r2SCAN meta-GGA run on Fe₄BN₅ (#82) finished: net spin moment = 0.0 μ_B/atom
r2SCAN+rVV10 run on chromium diphosphide (#58) finished: net spin moment = 0.0 μ_B/atom
r2SCAN+rVV10 run on sodium strontium phosphide NaSrP (#189) finished: net spin moment = 0.0 μ_B/atom
r2SCAN meta-GGA run on cobalt rhodium sulfide Co₃RhS₈ (#148) finished: net spin moment = 0.3 μ_B/atom
r2SCAN meta-GGA run on YCd₂ intermetallic (#191) finished: net spin moment = 0.1 μ_B/atom
DFT (PBE) run on AgZn4As3 (R-3m) finished: net spin moment = 0.0 μ_B/atom
r2SCAN+rVV10 run on K2Na2PdSe4 (Cmmm) finished: net spin moment = 0.0 μ_B/atom
r2SCAN+rVV10 run on Sr₃I₂Cl₄ (#164) finished: net spin moment = 0.0 μ_B/atom
r2SCAN meta-GGA run on manganese niobium oxide Mn₄Nb₂O₁₃ (#12) finished: net spin moment = 0.0 μ_B/atom
r2SCAN+rVV10 run on AgRb₂AsSe₄ (#121) finished: net spin moment = 0.0 μ_B/atom
r2SCAN+U run on cerium molybdenum oxide Ce₂Mo₃O₁₀ (#139) finished: net spin moment = 0.0 μ_B/atom
r2SCAN meta-GGA run on copper(I) perrhenate (#82) finished: net spin moment = 0.0 μ_B/atom
HSE06 hybrid DFT run on NaAg2PO4 (I-42m) finished: net spin moment = 0.0 μ_B/atom
r2SCAN+U+rVV10 run on vanadium fluoride V₂F₇ (#14) finished: net spin moment = 0.0 μ_B/atom
HSEsol run on double perovskite CuCs₂SbCl₆ finished: net spin moment = 0.0 μ_B/atom
r2SCAN meta-GGA run on Cu₂BaGeP₃ (#131) finished: net spin moment = 0.0 μ_B/atom
r2SCAN meta-GGA run on Ba(OH)Cl·H₂O (#11) finished: net spin moment = 0.0 μ_B/atom
r2SCAN+rVV10 run on Cs2NaTiBr6 (Fm-3m) finished: net spin moment = 0.0 μ_B/atom
DFT (PBE) run on gadolinium gallium sulfide Gd₃GaS₆ (#14) finished: net spin moment = 0.7 μ_B/atom
r2SCAN meta-GGA run on radium iron oxide Ra₃FeO₅ (#97) finished: net spin moment = 0.0 μ_B/atom
DFT (PBE) run on silver yttrium oxide AgYO₂ (#166) finished: net spin moment = 0.0 μ_B/atom
r2SCAN+rVV10 run on rubidium silver scandium selenide RbAgSc₂Se₄ (#63) finished: net spin moment = 0.0 μ_B/atom
r2SCAN meta-GGA run on osmium platinum indium silicide OsPt₄InSi (#123) finished: net spin moment = 0.0 μ_B/atom
r2SCAN+D3 run on cesium silver bismuth sulfide CsAgBi₂S₄ (#36) finished: net spin moment = 0.0 μ_B/atom
r2SCAN meta-GGA run on PbVO(BO3) (Pnma) (remark: the magnetic order is undecided) finished: net spin moment = 0.0 μ_B/atom
r2SCANh run on hafnium tungstate (#13) finished: net spin moment = 0.0 μ_B/atom
r2SCAN+rVV10 run on KMoCl4 (P-1) finished: net spin moment = 0.5 μ_B/atom
r2SCAN+U run on lithium permanganate (#63) finished: net spin moment = 0.0 μ_B/atom
DFT (PBE) run on betaII-lithium zinc silicate finished: net spin moment = 0.0 μ_B/atom
PBE+U run on lithium iron chromium oxide LiFe₄CrO₈ (#12) finished: net spin moment = 0.2 μ_B/atom; vs measured: Li0.5Fe2Cr0.5O4 (alloy, spinel): saturation moment per atom = 0.214 μB (0 K)
r2SCAN meta-GGA run on cesium cyanide (#160) finished: net spin moment = 0.0 μ_B/atom
r2SCAN meta-GGA run on AgCu6O8 (Fm-3m) finished: net spin moment = 0.0 μ_B/atom